First-principles data

compound  symmetry  case  method  distance between Na and its nearest neighbor Se in the +2 charge state [Å]  off-centre displacement of the Na atom at charge +2 [Å]  distance between Na and its nearest neighbor Se in the -2 charge state [Å]  off-centre displacement of the Na atom at charge -2 [Å]
rhombohedral bismuth triselenide  #166  substitutional Na on the Bi site (Na_Bi)  HSE  2.83  0.43  2.92  0.02